Task: estimate the DFT (r2SCAN) result for cyanospinel K$_{2}$Cd(CN)$_{4}$.
Answer: G (polycrystalline average) 2.94 GPa, E (polycrystalline average) 8.33 GPa, isotropic Poisson ratio ν 0.417, elastic stiffness constant C$_{11}$ 21.9 GPa, elastic stiffness constant C$_{12}$ 14.3 GPa and elastic stiffness constant C$_{13}$ 14.3 GPa

Q: What does r²SCAN+D3 give for Ba$_{3}$InS$_{4}$Cl (I4/mcm, no. 140)?
A: The enthalpy of formation is -2.15 eV/atom.